1. a bilayer of α-In2Se3-type Al2Se3 (fourfold side down) in AbBcA CbBaC stacking, sites lettered from the bottom, anions in capitals: HSE06-D3(BJ) on r²SCAN+rVV10 geometries (remark: not checked against measurements; sensitive to the layer spacing, which this method didn't relax) energy relative to AbBcA BaAcB stacking 2.38 meV per unit cell